We ran SOGGA on Ge substituting for Si in CaAl2Si2 (space group P6_3/mmc, hexagonal) (1/12 substitution) and found that its N(E) within ~0.4 eV of E_F is 0.218 states/eV per atom.
When the MnPt3 (0001) surface (space group P6_3/mmc, hexagonal) (11.2 Å thick film) is calculated with PBEsol, the net magnetization is 1.07 μB per atom.
When the (100) surface of Na2CN2 (space group C2/m) (14.2 Å film) is calculated with HSE06, the ionisation energy is 4.75 eV.
We ran r2SCAN+D3(BJ) on the (010) surface of HfAu5 (space group Cmmm) (12.0 Å film) and found that its N(E) within ~0.2 eV of E_F is 0.482 states/eV per atom.
We ran PET-MAD-S 1.6 (machine-learned potential) on La substituting for Ra in RaAs3 (space group C2/m, monoclinic) (1/8 substitution) and found that its energy of substitution is -0.58 eV.
When InRhF6 (space group C2/m, monoclinic) is calculated with rVV10 (remark: doubtful), the direction-averaged hole mass m_h (harmonic mean) is 8.379 m0.
When a (001) film of germanium(IV) oxide (GeO2) (ca. 10 Å thick, outermost oxygen exchanged for tellurium) is calculated with PBEsol, the N(E) within ~0.2 eV of E_F is 0.118 states/eV per atom.
We ran HSE06 on the Fe3CoNi6 (010) surface (space group P2_1/m, monoclinic) (6.0 Å thick film) and found that its calculated E_g is 0.00 eV.
We ran r²SCAN on a neutral Ni-on-Se antisite (next to 4 Co) in Co5NiSe8 (space group I-4m2) (28-atom cell) (remark: doubtful) and found that its N(E) within ~0.4 eV of E_F is 0.569 states/eV per atom, its spin polarization P close to the Fermi level is 6.60 % and its maximum site-projected spin moment is 1.972 μB.
When TiHfZrTaSe8 (space group P2/m) is calculated with rVV10, the N(E) within ~0.4 eV of E_F is 0.398 states/eV per atom, the G_VRH is 24.52 GPa, the Young's modulus E in the Hill approximation is 60.42 GPa, the highest phonon frequency at q = 0 for the cell used in the calculation is 264.2 cm-1, the enthalpy of mixing ΔH_mix from the P2/m end members TiHf2TaSe8 and TiZr2TaSe8 is 0.185 meV per atom and the Poisson's ratio (Voigt–Reuss–Hill average) is 0.232.
We ran MS0 on the TiTaCo2 (110) surface (space group P4/mmm, tetragonal) (6.0 Å thick film) and found that its workfunction is 4.31 eV.
We ran LDA on a neutral Hf-on-Te antisite defect (site 5 of 5) in a sheet of hafnium pentatelluride (HfTe5) (in the hafnium-rich limit, using a cell of 30 atoms) (remark: doubtful: it includes the strain energy of another functional's geometry) and found that its energy of formation is -0.84 eV.
We ran TASK on the (100) surface of SrAuIn (space group Pnma) (15.3 Å film) and found that its workfunction is 3.37 eV.
When the Ti3SiC (001) surface (space group Pnma, orthorhombic) (5.9 Å thick film) is calculated with N12, the N(E) within ~0.2 eV of E_F is 1.153 states/eV per atom.
When a (110) film of lithium chloride (LiCl) (ca. 12 Å thick, outermost lithium exchanged for silver) is calculated with PBEsol, the mean distance to the closest neighbouring atom is 2.296 Å, the distance between the outermost atomic planes is 10.64 Å and the substituent–host nearest-neighbor distance in the film is 2.353 Å.
When TaZn2Al5 (space group C2/m) is calculated with HSE06, the N(E) within ~0.4 eV of E_F is 0.308 states/eV per atom.
We ran LDA on Ga substituting for Ta in tantalum heminitride (Ta2N) (space group P-31m, trigonal) (doped with 16.7% gallium) and found that its N(E) within ~0.4 eV of E_F is 0.354 states/eV per atom.
When a (100) film of RuCoNiAl (ca. 7 Å thick, outermost aluminum exchanged for platinum) is calculated with PBEsol, the mean distance to the closest neighbouring atom is 2.483 Å, the distance between the outermost atomic planes is 5.537 Å and the substituent–host nearest-neighbor distance in the film is 2.554 Å.
We ran LDA on a sheet of HfSTe (space group P3m1) (2 layers) (remark: doubtful) and found that its workfunction is 4.89 eV.
When the ZrRh5In4 (110) surface (space group P4/mmm, tetragonal) (9.2 Å thick film) is calculated with r²SCAN, the surface energy is 1.21 J m-2.
When S substituting for C in V4ZnGeC2 (space group P-6m2, hexagonal) (1/8 substitution) is calculated with r²SCAN, the N(E) within ~0.4 eV of E_F is 0.628 states/eV per atom.
We ran r2SCAN+SOC on a neutral Zr vacancy (site 1 of 3) in Zr3Nb4N7 (space group Cm) (42-atom cell, from the pure elements) (remark: doubtful: it includes the strain energy of another functional's geometry) and found that its energy of formation is 2.15 eV.
We ran OFR2 on Ge substituting for Sn in kesterite copper zinc tin selenide (1/4 substitution) (remark: doubtful: it includes the strain energy of another functional's geometry) and found that its energy of substitution is 0.32 eV.
We ran HSE06 on the (11-20) surface of ScInS2 (space group P63/mmc) (3.7 Å film) and found that its electron affinity is 2.99 eV.